First-principles data

Calculations on orthorhombic C$_{15}$HF$_{11}$N$_{2}$O$_{2}$ [Cmc2$_{1}$] with r²SCAN+rVV10 yield a nitrogen 2p occupation number per atom of 3.2, an occupied N 2p band centre relative to the VBM of -5.25 eV, a fluorine 2p occupation number per atom of 5.2 and an occupied F 2p band centre relative to the VBM of -5.84 eV.

With r²SCAN, we obtain for cubic Y$_{3}$Ni$_{6}$Ga$_{2}$ [Im$\bar{3}$m] an atomic volume of 15.8 A^3/atom.

Calculations on C15H14N2OSe [P-1] with r²SCAN+rVV10 yield a ⟨V$_{Bader}$⟩(C) of 10.1 Å3, a ⟨V$_{Bader}$⟩(H) of 6.4 Å3, a ⟨V$_{Bader}$⟩(O) of 15.6 Å3, a ⟨V$_{Bader}$⟩(N) of 10.8 Å3 and a ⟨V$_{Bader}$⟩(Se) of 38.0 Å3.

With r²SCAN, we obtain for triclinic HoMoO4Br [P-1] an effective mass m$_{n}$* for electrons 9° away from [1$\bar{1}$1] of 1.6 m_e, an effective mass m$_{n}$* for electrons 16° away from [110] of 2.0 m_e and an effective mass m$_{n}$* for electrons 11° away from [1$\bar{1}$$\bar{1}$] of 2.3 m_e.

Calculations on monoclinic La$_{4}$N$_{2}$Te$_{2}$Se [C2/m] with r²SCAN+rVV10 yield an elastic stiffness constant C$_{44}$ of 17.0 GPa, an elastic stiffness constant C$_{55}$ of 20.8 GPa, an elastic stiffness constant C$_{66}$ of 40.4 GPa, an elastic stiffness constant C$_{15}$ of -0.9 GPa, an elastic stiffness constant C$_{25}$ of -5.7 GPa and an elastic stiffness constant C$_{35}$ of 4.8 GPa.

With r²SCAN, we obtain for tetragonal Mn$_{4}$Pt$_{15}$Sn [P4/mmm] a net magnetization of 0.94 μB per atom.

With r²SCAN, we obtain for tetragonal SrRhGa$_{6}$ [P4/mmm] an elastic stiffness constant C$_{11}$ of 131 GPa, an elastic stiffness constant C$_{12}$ of 39.2 GPa, an elastic stiffness constant C$_{13}$ of 59.3 GPa, an elastic stiffness constant C$_{33}$ of 126 GPa, an elastic stiffness constant C$_{44}$ of 30.8 GPa and an elastic stiffness constant C$_{66}$ of 31.6 GPa.

With r²SCAN+rVV10, we obtain for C16H19BrO2S [P-1] a distance to the convex hull of 163 meV atom⁻¹, an E$_{coh}$ of 4.71 eV per atom and a mass per unit volume of 1.61 g/cm^3.

Calculations on Ba4HfN4 [P-1] with r²SCAN yield a principal EFG component V$_{zz}$ at the Hf site of -17.5 ×10²¹ V/m², a Hf quadrupolar asymmetry parameter η$_{Q}$ of 0.64, an abs(C$_{Q}$) for Hf of 1430 MHz and a highest Hf NQR frequency of 293 MHz.

Calculations on orthorhombic Sr$_{4}$CoNbO$_{8}$ [Cmmm] with r²SCAN yield an E$_{g}$ (r2SCAN, no SOC) of 1.59 eV.

Calculations on tetragonal KMnClF$_{2}$ [P4/mmm] with r²SCAN+U yield a formation energy per atom of -2.61 eV per atom.

With r²SCAN+rVV10, we obtain for orthorhombic La$_{2}$NTe [Cccm] a number of electrons outside the atoms per formula unit of 0.11.

Calculations on tetragonal ZnMnSnO$_{4}$ [P4$_{1}$22] with r²SCAN+U yield a first-neighbor distance r(Sn–O) of 2.04 Å, a first-neighbor distance r(Mn–O) of 2.05 Å and a first-neighbor distance r(Zn–O) of 2.06 Å.

With r²SCAN, we obtain for hexagonal CoNb$_{3}$Te$_{6}$ [P6$_{3}$22] a net magnetization of 0.00 μB per atom.

Calculations on trigonal CaMg$_{5}$Bi$_{4}$ [P$\bar{3}$m1] with r²SCAN+rVV10 shifted to the HSE06 gap yield a n$_{o}$(589 nm) of 4.44 and a n$_{c}$(589 nm) of 4.57.

With r²SCAN, we obtain for triclinic Cu$_{4}$OF$_{6}$ [P1] a hole effective mass m$_{h}$* at 9° from the b* axis of 11 m_e, a m*$_{h}$ (19° off [10$\bar{1}$]) of 20 m_e and a hole effective mass at 20° from the normal to the bc plane of 30 m_e.

Calculations on hexagonal ScH$_{2}$Cl$_{3}$ [P6$_{3}$/mmc] with r²SCAN+rVV10 yield a formation energy per atom of -1.61 eV per atom.

With r²SCAN+rVV10, we obtain for NiBSe3 [C2/m] an atomic volume of 18.0 A^3/atom.

With r²SCAN shifted to the HSE06 gap, we obtain for rhombohedral In$_{3}$Ga$_{2}$F$_{9}$ [R$\bar{3}$c] a direct absorption edge (α = 1 μm⁻¹) of 4.44 eV, a computed energy difference ΔE (absorption onset minus band gap) of 0.21 eV, a direct absorption edge (α = 10 μm⁻¹) of 4.62 eV, an α$_{dir}$(589 nm) of 0.00 per μm and a theoretical maximum power conversion efficiency of a 0.5 μm thick solar cell from direct absorption of 0.0 %.

With r²SCAN+U, we obtain for CaMoF5 [C2/c] a pressure derivative of the band gap of 30.1 meV/GPa, a computed band gap volume deformation potential of -2.22 eV, a computed logarithmic volume derivative of the minimum direct bandgap of -2.40 eV, a d ln M/d ln V of 0.02 and a bulk modulus of 73.8 GPa.

Calculations on NaGdP2S6 [P-1] with r²SCAN shifted to the HSE06 gap yield a principal refractive index at 589 nm (47° from b) of 2.24, a real part of the refractive index at 589 nm with the electric field 38° off the a axis of 2.33 and a refractive index (589 nm, 36° from c) of 2.46.

Calculations on monoclinic C$_{12}$H$_{6}$Cl$_{4}$ [C2/c] with r²SCAN+rVV10 yield a b-axis hole effective mass of 1.5 m_e and a c-axis hole effective mass of 4.8 m_e.

With r²SCAN, we obtain for orthorhombic MnIr$_{2}$ [Pnma] a DOS at E$_{F}$ with SOC of 0.72 per eV per atom and a cohesive energy E$_{c}$ including the spin-orbit interaction of 5.59 eV per atom.

With r²SCAN, we obtain for Na2Ti2Bi2O [I4/mmm] a ⟨V$_{Bader}$⟩(Na) of 10.0 Å3, a ⟨V$_{Bader}$⟩(Ti) of 11.6 Å3, a ⟨V$_{Bader}$⟩(Bi) of 46.4 Å3 and a ⟨V$_{Bader}$⟩(O) of 13.5 Å3.